Computed values

r2SCAN shifted to the HSE06 gap run on Ba2Re6S11 (R-3c) finished: ordinary-ray index of refraction at a wavelength of 589 nm = 3.44, c-axis refractive index at 589 nm = 3.89
r2SCAN+rVV10 run on VSb3Se8 (R-3m) finished: total DOS at the Fermi energy calculated with SOC = 0.20 per eV per atom
r2SCAN+rVV10 run on CsLiS (P4/nmm) finished: linear pressure coefficient of Eg = -103 meV/GPa, calculated hydrostatic deformation potential of the gap (dE_g/dlnV) = 2.67 eV, calculated logarithmic volume derivative of the minimum direct bandgap = 2.67 eV, hydrostatic bulk modulus = 26.0 GPa
HSE06 hybrid DFT run on Cu3CoF8 (P1) finished: calculated energy gap = 2.89 eV